With SevenNet-l3i5 (machine-learned potential), we obtain for BaGeF (R-3m) a lowest zone-center optical phonon frequency (negative if imaginary) of 50.84 cm-1. Calculations on Co3Ge (Pm-3m) with LDA (remark: doubtful) yield a lowest zone-center optical phonon frequency (negative if imaginary) of 177.8 cm-1.